Calculated properties

According to PET-MAD-S 1.6 (machine-learned potential), ordered Zr0.5Ti0.5Se2 in P2/m (remark: doubtful: it includes the strain energy of another functional's geometry) has a ΔH_mix relative to TiSe2 (P-3m1) and ZrSe2 (P-3m1) of 24.09 meV/atom.